First-principles data

* monoclinic Sr5Rh16O32 in P2/m: r²SCAN calculated band gap 0.00 eV
* monoclinic NaLi4CuSb2 in Cc: r²SCAN calculated band gap 0.33 eV